Compound  Case  Method  Remark  ΔΔE_TS (covered − clean, each vs. gas phase) [eV]
the reaction MoH2Cp2* → MoH2(cyclo[CCHCHCHCH])(Cp)* + H* on Si-terminated tetragonal MoSi2(112) precovered with 6.1 Cl per nm²  1.65 nm² cell  r2SCAN+rVV10//rev-vdW-DF2  the same calculation in rev-vdW-DF2 missed its lab check on clean surfaces' barriers; the surface itself rearranges; the layer rearranges into a higher form than its reference, and a lower one may exist; the search may have missed a lower arrangement of the layer; may include a further rebuilding of the surface; it binds differently on the clean surface  1.04
elementary step Si3H8* → SiH3SiHSiH3* + H* on TaSi2(10-12) (Si termination) with N(CH3)2 pre-adsorbed at 3.9 per nm²  1.53 nm² of surface per periodic cell  rev-vdW-DF2  this method missed its lab check on clean surfaces' barriers; the saddle has no imaginary mode on a rigid slab; the layer rearranges into a higher form than its reference, and a lower one may exist; the saddle is mainly another motion than the bond's breaking; it binds differently on the clean surface  1.18
reaction Rh(acac)(CO)2* → Rh(acac)(CO)* + CO* on Rh(211) precovered with 7.3 CO per nm²  1.78 nm² cell, acac: acetylacetonate  r2SCAN+rVV10//rev-vdW-DF2  the same calculation in rev-vdW-DF2 missed its lab check on clean surfaces' barriers; the slab's lower magnetic state isn't used; it binds differently on the clean surface  1.72
dissociation of adsorbed (CH3)2NNH2 to adsorbed N(CH3)2 and NH2 on the Ir(111) surface with CO preadsorbed at a coverage of 7.8 nm⁻²  1.03 nm² of surface per periodic cell  RPBE//rev-vdW-DF2  the layer rearranges into a higher form than its reference, and a lower one may exist  2.22
the reaction Si2Cl6* → 2 SiCl3* on Co/Si-terminated CoSi(100) precovered with 6.8 Cl per nm²  1.17 nm² cell  r2SCAN+rVV10//rev-vdW-DF2  the same calculation in rev-vdW-DF2 missed its lab check on clean surfaces' barriers; the energy of spin polarization is rev-vdW-DF2's; the layer rearranges into a higher form than its reference, and a lower one may exist; only an estimate, as no saddle converged; the slab's lower magnetic state isn't used; it binds differently on the clean surface  4.86
reaction Ru(hfac)2(CO)2* → Ru(CF3C(O)CC(CF3)O)(hfac)(CO)2* + H* on Ru(0001) precovered with 15.7 Zn per nm²  1.59 nm² cell, hfac: hexafluoroacetylacetonate  rev-vdW-DF2  this method missed its lab check on clean surfaces' barriers; the barrier may be too high, as the path starts above the reactants' lowest state; the clean surface was searched harder than the layer; it binds differently on the clean surface  4.28
the reaction Si2Cl6* → SiCl2SiCl3* + Cl* on Ni/Si-terminated NiSi(111) precovered with 1.9 dmap per nm²  1.54 nm² cell, dmap: 1-dimethylamino-2-propoxide  RPBE//rev-vdW-DF2  the layer has a lower arrangement that the search missed; the saddle is mainly another motion than the bond's breaking; the clean surface's cell may differ in width  0.51
reaction Mo(CH2CHCH2)Cp(CO)2* → Mo(CH2CCH2)Cp(CO)2* + H* on Mo(321) precovered with 10.8 NH per nm²  1.67 nm² of surface per periodic cell  optB88-vdW//rev-vdW-DF2  the same calculation in rev-vdW-DF2 missed its lab check on clean surfaces' barriers; the clean surface was searched harder than the layer; it binds differently on the clean surface  4.96
dissociation of adsorbed SiH3N(CH3)2 into adsorbed SiH2N(CH3)2 and adsorbed H on the Si-terminated (011) surface of PtSi (b < a < c setting) precovered with 15.8 Si per nm²  1.58 nm² of surface per periodic cell  RPBE//rev-vdW-DF2  the surface itself rearranges; the search may have missed a lower arrangement of the layer; it binds differently on the clean surface  0.78
the reaction Al(CH3)3* → Al(CH3)2* + CH3* on Al-terminated RuAl(100) precovered with 1.9 dmbd per nm²  1.61 nm² cell, dmbd: 2,3-dimethylbutadiene  r2SCAN+rVV10//rev-vdW-DF2  the same calculation in rev-vdW-DF2 missed its lab check on clean surfaces' barriers; the clean surface's cell may differ in width  0.58
surface reaction Co(CH2CHCH2)(CO)3(a) → Co(CH2CHCH2)(CO)2(a) + CO(a) on Si-terminated CoSi2(111) with H preadsorbed at 8.1 atoms nm⁻²  1.49 nm² of surface per periodic cell  RPBE//rev-vdW-DF2  the layer has a lower arrangement that the search missed; it binds differently on the clean surface  -0.53
the reaction TiF4* + H* → TiF3* + HF* on Si-terminated C54-TiSi2(111) precovered with 17.6 H per nm²  1.36 nm² cell  optB88-vdW//rev-vdW-DF2  the same calculation in rev-vdW-DF2 missed its lab check on clean surfaces' barriers; the layer has a lower arrangement that the search missed; the barrier may be too high, as the path starts above the reactants' lowest state; the surface itself rearranges; the layer rearranges into a higher form than its reference, and a lower one may exist; the search may have missed a lower arrangement of the layer; may include a further rebuilding of the surface; a lower path, on which other bonds change too, may exist; the clean surface's value is doubtful; the barrier may be too low, as DFT didn't follow the whole path; it binds differently on the clean surface  1.43
the reaction Si2H6* → 2 SiH3* on Si-terminated Mo3Si(110) precovered with 5.9 I per nm²  1.35 nm² cell  rev-vdW-DF2  this method missed its lab check on clean surfaces' barriers; the layer rearranges into a higher form than its reference, and a lower one may exist; it binds differently on the clean surface; the clean surface's value is doubtful  3.08
dissociation of adsorbed SiH3CH3 into adsorbed SiH2CH3 and adsorbed H on the Si-terminated (011) surface of IrSi (b < a < c setting) precovered with 7.6 Si per nm²  1.57 nm² of surface per periodic cell  optB88-vdW//rev-vdW-DF2  the same calculation in rev-vdW-DF2 missed its lab check on clean surfaces' barriers; the clean surface's value is doubtful  0.21
the reaction AlH(CH3)2* → AlH(CH3)* + CH3* on Al/Sc-terminated Al3Sc(111) precovered with 3.0 (Cp) per nm²  2.03 nm² cell  optB88-vdW//rev-vdW-DF2  the same calculation in rev-vdW-DF2 missed its lab check on clean surfaces' barriers; the surface itself rearranges; may include a further rebuilding of the surface; the clean surface's cell may differ in width  0.53
reaction Al(CH3CH(CH2)CH3)3* → Al(CH3CH(CH2)CH3)2* + CH3CH(CH2)CH3* on Al/Ni-terminated NiAl(110) precovered with 1.2 acac per nm²  1.64 nm² cell, acac: acetylacetonate  RPBE//rev-vdW-DF2  the saddle has no imaginary mode on a rigid slab; the clean surface's value is doubtful; the top lies below the separated reactants or products  0.38